| compound | symmetry | case | theory | quadrupole coupling eQVzz/h of ⁷⁵As [MHz] | net spin on the atom (in its Voronoi cell) [electrons] |
|---|---|---|---|---|---|
| zinc-blende GaAs | F-43m | interstitial As, charge 0, spin 1/2, about Cs symmetry, nucleus: As with 4 Ga at 2.44 to 2.48 Å, 3.24 Å from the atom with the most spin, mean of 2 alike | PBEsol on HSE06 geometries | 11.4 | 0.035 |